According to DFT-PBEsol, GaSbSeTe2 (space group Imm2, #44) (+1% uniaxial deformation along [001]) (remark: doubtful) has a density of states within about 0.2 eV of the Fermi level of 0.348 states/eV per atom.